Calculated properties

## hexagonal La2O3 [P-3m1, No. 164], vanadium substitutional on La, charge +1, spin 1/2, about Cs symmetry, nucleus: La with 7 O at 2.33 to 2.72 Å, 3.4 Å from the atom with the most spin, mean of 2 alike
PBEsol on HSE06 geometries results
remark: hardly checked against measurements for such a metal; the isotropic part lacks core polarization
isotropic HFCC for lanthanum-139: 7.03 MHz
anisotropic HF constant b of ¹³⁹La (defined by A∥ = a + 2b): 0.40 MHz